Q: What does r2SCAN+U give for Fr2NpO3 in Cmc21?
A: The net moment is 0.5 μB/atom.